HfCuZn in P-62m, (10-10) surface, 17.5 Å film
functional: HSE12
remark: doubtful: it includes the strain energy of another functional's geometry
surface energy: 2.3 J/m²

BaSrGeSe4 in P21/m, In(Ge) defect, 1 out of 4
functional: MACE-MPA-0 (machine-learned potential)
substitution energy: 0.0 eV

delafossite CuInO2 in R-3m, Ir substituting for Cu, 1 in 13
functional: DFT-r2SCAN
remark: doubtful
largest spin moment on one atom: 1.165 μB

Mo7Ag in C2/m
functional: r2SCAN+rVV10
density of states within about 0.4 eV of the Fermi level: 0.663 states/eV per atom

Cu5AuAg2In6Sn2 in Fmm2
functional: SG4
remark: doubtful: it includes the strain energy of another functional's geometry
energy of mixing from Au3AgIn3Sn and Cu3AgIn3Sn in the Pmm2 structure: 7.776 meV/atom

HfPd2In in P4/mmm, Mg(In) defect, at a (001) biaxial strain of +1.6% (ordered structure's axes), site fraction 1/8
functional: DFT-PBEsol
lattice constant a: 3.401 Å
lattice constant c: 6.201 Å
mean distance from the doped site to its 14 nearest neighbours: 3.062 Å
change in volume per atom: -0.100 %

RbLiSnF6 in P312
functional: SevenNet-l3i5 (machine-learned potential)
shear modulus (Hill average): 12.17 GPa
Young's modulus (Hill average): 31.55 GPa
elastic constant C11: 47.13 GPa
elastic constant C12: 20.63 GPa
elastic constant C13: 15.69 GPa
elastic constant C33: 36.78 GPa

Fe4Co3(0001) in R-3m, film 11.3 angstroms in thickness
functional: HSEsol
work function: 3.9 eV

CdIn2S2Se2 in C2, neutral Vac(In) defect (site 1 of 2), supercell size: 35 atoms
functional: DFT-HSE06
theoretical widest gap near the Fermi level: 0.686 eV
theoretical gap between filled and empty levels: 0.041 eV
net spin moment of the cell: 1 μB
largest spin moment on one atom: 0.177 μB
lab value: undoped CdIn2S2Se2 (phase not stated): band gap 1.95 eV (298 K)

Mn2Cr3AlSe8 in R-3m, neutral Al(Cr) defect, supercell size: 28 atoms, reference: pure elements
functional: DFT-r2SCAN
formation energy: -0.3 eV

Li4BaBi2(10-10) in R-3m, film 5.6 angstroms in thickness
functional: r2SCAN+D3(BJ)
remark: doubtful: the cells may differ in a second way, such as a distortion that only some of them made, so their differences needn't come from the stated change
theoretical band gap: 0.7 eV

NaBa3Ta2O9 in P-3m1, neutral Vac(Ta) defect, supercell size: 45 atoms, reference: pure elements
functional: DFT-HSE06
remark: doubtful: it includes the strain energy of another functional's geometry
formation energy: 15.3 eV

AgCd2GaSe4 in Cm, (010) surface, 4.2 Å film
functional: DFT-HSE06
electron affinity: 3.5 eV

WSiC2(11-20) in R3m, film 4.6 angstroms in thickness
functional: DFT (LDA)
work function: 4.8 eV

MoAs2(110) in Cmc21, film 9.3 angstroms in thickness
functional: DFT-r2SCAN
work function: 4.9 eV

cubic perovskite SrFeO3 in Pm-3m, Co substituting for Fe, 1 in 8
functional: DFT-HSE06
remark: doubtful: the run may have ended in a false, metastable or unconverged electronic or spin state
density of states within about 0.4 eV of the Fermi level: 0.074 states/eV per atom
spin polarisation near the Fermi level: 85.74 %
net spin moment of the cell: 27 μB
largest spin moment on one atom: 3.960 μB

RbKIn2Sb2H2 in Pm
functional: DFT-HSE06
density: 4.126 g/cm³
mean distance to the nearest neighbour: 2.340 Å
mean distance from K to its 3 nearest neighbours: 2.839 Å
mean distance from Rb to its 3 nearest neighbours: 2.925 Å

Y2InSn2 in P4/mbm
functional: DFT (LDA)
remark: doubtful
density of states within about 0.2 eV of the Fermi level: 0.581 states/eV per atom

MgLa2MnC in P4/mmm
functional: PBEsol+DMFT
largest lasting moment of a d shell in the paramagnet: 2.800 μB
largest instantaneous moment of a d shell: 3.163 μB

Zn3Se2Te in C222, neutral Vac(Se) defect (site 1 of 3), supercell size: 24 atoms, reference: pure elements
functional: DFT-PBEsol
formation energy: 3.4 eV

YScFe2CGe2 in Cm, neutral Y(i) defect, supercell size: 28 atoms, reference: pure elements
functional: PET-OMat-S (machine-learned potential)
formation energy: 3.8 eV

ordered Zr0.5Ti1.5C in P-3m1
functional: DFT-r2SCAN
density of states within about 0.4 eV of the Fermi level: 0.778 states/eV per atom

cubic perovskite BaNbO3 in Pm-3m
functional: DFT (LDA)
density of states within about 0.4 eV of the Fermi level: 0.245 states/eV per atom

ordered InP0.625Sb0.375 in Cm, neutral Sb(P) defect (site 1 of 5), supercell size: 32 atoms, reference: pure elements
functional: WC
remark: doubtful: it includes the strain energy of another functional's geometry
formation energy: 0.5 eV

TaNb3Ir8 in P1
functional: OFR2
remark: doubtful: it includes the strain energy of another functional's geometry
energy of mixing from TaIr2 and NbIr2 in the C2/m structure: 0.119 meV/atom

SrMg2PtGa(100) in I4mm, film 6.6 angstroms in thickness
functional: DFT-r2SCAN
work function: 3.3 eV

MgTe in R-3m, 2D sheet, 1-layer slab
functional: r2SCAN+D3(BJ)
cleavage energy: 0.2 J/m²

In4GaAlN6 in R3, Ge(In) defect (site 2 of 2), 1 out of 8
functional: DFT-PBEsol
substitution energy: 0.6 eV

TiW6 in R-3m, neutral W(Ti) defect, supercell size: 28 atoms
functional: DFT-r2SCAN
density of states within about 0.4 eV of the Fermi level: 0.393 states/eV per atom

B2CS(110) in I-42d, film 5.8 angstroms in thickness
functional: GW (G0W0 from PBEsol)
theoretical band gap: 2.2 eV

Cu2ZnO4 in Fd-3m
functional: DFT (LDA)
theoretical band gap: 0.0 eV

Pd2Ag5 in P-1, neutral Vac(Ag) defect (next to 6 Ag and 6 Pd), supercell size: 28 atoms
functional: DFT-HSE06
density of states within about 0.4 eV of the Fermi level: 0.216 states/eV per atom